First-principles data

At the PBE level, the (112̄0) GeSiC surface (space group #156) (6.6 Å thick layer) shows a density of states within about 0.2 eV of the Fermi level of 0.213 states/eV per atom.